CdHgSe2 [Pmn21], (100) surface, 11.0 Å film by PET-MAD-S 1.6 (machine-learned potential) → γ_surf 0.25 J m⁻²
PtSeTe [P3m1], sheet, 1 layer by optB88-vdW (remark: doubtful) → E_vac − E_CBM 4.78 eV